{"formula": "Mg2MnPd3Te3", "sg": "No. 44", "case": "double counting: fixed, bands: r2scan, kelvin: 600", "xc": "r2SCAN+DMFT at 600 K with no U on the anions and a fixed double counting, paramagnetic, with an assumed rate for phonons", "remark": "with mostly assumed scattering", "electrical resistivity ρ of the paramagnetic phase at 600 K from DMFT [μΩ·cm]": 1172, "DMFT thermopower in the paramagnetic state at 600 K [μV/K]": 73}
{"formula": "CoPt3", "sg": "No. 65", "case": "u: 5.0, double counting: fixed, bands: pbesol, kelvin: 600", "xc": "PBEsol+DMFT at 600 K with U = 5 eV and a fixed double counting, paramagnetic, with an assumed rate for phonons", "electrical resistivity ρ of the paramagnetic phase at 600 K from DMFT [μΩ·cm]": 29, "DMFT thermopower in the paramagnetic state at 600 K [μV/K]": -8}
{"formula": "Zr6MnCo12ZnAl6", "sg": "No. 148", "case": "double counting: fixed, bands: r2scan, kelvin: 600", "xc": "r2SCAN+DMFT at 600 K with a fixed double counting, paramagnetic, with an assumed rate for phonons", "remark": "with mostly assumed scattering", "electrical resistivity ρ of the paramagnetic phase at 600 K from DMFT [μΩ·cm]": 439, "DMFT thermopower in the paramagnetic state at 600 K [μV/K]": 15}
{"formula": "K5Fe8S10", "sg": "I4/m", "case": "double counting: following, bands: r2scan, kelvin: 600", "xc": "r2SCAN+DMFT at 600 K, paramagnetic, with an assumed rate for phonons", "electrical resistivity ρ of the paramagnetic phase at 600 K from DMFT [μΩ·cm]": 1282, "DMFT thermopower in the paramagnetic state at 600 K [μV/K]": -25}
{"formula": "YMnGa", "sg": "No. 62", "case": "double counting: fixed, bands: pbesol, kelvin: 600", "xc": "PBEsol+DMFT at 600 K with a fixed double counting, paramagnetic, with an assumed rate for phonons", "electrical resistivity ρ of the paramagnetic phase at 600 K from DMFT [μΩ·cm]": 214, "DMFT thermopower in the paramagnetic state at 600 K [μV/K]": 1}